Simulation summary

We ran revPBE on tetragonal Ru2AuGa in P4/mmm, tetragonal and found that its E_form is 0.15 eV/atom.